compound & case & method & IAO partial charge of Ir [e] & intrinsic atomic orbital charge on the ammonia ligand [e] & average intrinsic atomic orbital (IAO) charge per coordinated water molecule [e] & intrinsic atomic orbital (IAO) charge of the most positive hydrogen [e] \\
\hline
[Ir(NH3)(H2O)5]³⁺(aq) & octahedral, spin multiplicity 1 & ωB97M-V/SMD//B3LYP-D4 with no outer waters & 1.35 & 0.38 & 0.25 & 0.458 \\